{"compound": "Rh4RuLa2B4", "space_group": "Fmmm, no. 69", "method": "DFT-r2SCAN", "ε″ (interband, 3 eV)": 14, "ε″ (interband, 5 eV)": 9.0}
{"compound": "Cr2Sr2O7", "space_group": "C2/m, no. 12", "method": "r2SCAN+U", "electron effective mass m* [m_e]": 6.20}